compound & case & theory & remark & result \\
\hline
unsupported (100) nanosheet comprising 5 cationic layers of orthorhombic Pca21-Hf0.5Zr0.5O2 & polar axis c, Hf and Zr in alternate planes, bare & r²SCAN+rVV10 & not checked against measurements & mean bond length in cation plane 1 from the P+ surface 2.050 Å; mean bond length in cation plane 2 from the P+ surface 2.108 Å; mean bond length in cation plane 3 from the P+ surface 2.120 Å; mean bond length in cation plane 4 from the P+ surface 2.110 Å; mean bond length in cation plane 5 from the P+ surface 2.048 Å \\
sulfur on the Sc sublattice at the Σ5 (210)[001] symmetric tilt grain boundary in L1₂-ordered Al3Sc & 2.68 solute atoms per nm² & r²SCAN + Landauer transport & this method missed its lab check on pure metals' clean boundaries; may not be converged & solute-induced increase in specific grain boundary resistance 0.64 fΩ m²; AR 2.18 fΩ m²; ⟨R⟩, average electron reflection probability 55.6 %; conductance per area from the Landauer formula 0.2555 ×10¹⁵ S/m² \\